DFT results

Task: estimate the PBEsol result for substitutional Cd on the Al site (CdAl) in ZrRuAl (space group P31m) (site fraction 1/9).
Answer: DOS within ~0.4 eV of EF 0.699 states/eV per atom

Task: estimate the r2SCAN+D3(BJ)-ATM result for substitutional Li on the Zn site (LiZn) in Cu3Zn (space group I4/mmm) (site fraction 1/9).
Answer: DOS within ~0.4 eV of EF 0.273 states/eV per atom

Task: estimate the HSE06 result for Sr2Cu (space group Pnma).
Answer: DOS within ~0.4 eV of EF 0.696 states/eV per atom

Task: estimate the HSE06 result for Mg13Mn (space group C2/m) (remark: not the ground state).
Answer: DOS within ~0.4 eV of EF 0.327 states/eV per atom, spin polarization near the Fermi level -10.27 % and largest on-site spin moment 4.184 μ_B

Task: estimate the r2SCAN result for TaTeSe3 (space group Ama2).
Answer: DOS within ~0.4 eV of EF 0.301 states/eV per atom and mixing enthalpy with respect to P4/mcc TaTe4 and P4/mcc TaSe4 -3.279 meV/atom

Task: estimate the r2SCAN result for the neutral Nb vacancy (VNb) (next to 1 Pd and 7 Ta) in Ta5Nb6Pd (space group Immm) (simulation box of 24 atoms).
Answer: DOS within ~0.4 eV of EF 1.060 states/eV per atom

Task: estimate the vdW-DF2 result for substitutional Hf on the La site (HfLa) in La2Ir2Cu (space group C2/m) (site fraction 1/12).
Answer: DOS within ~0.4 eV of EF 0.622 states/eV per atom

Q: What does r2SCAN give for Mg3Cu8Zn (space group Cm)?
A: The DOS within ~0.4 eV of EF is 0.358 states/eV per atom.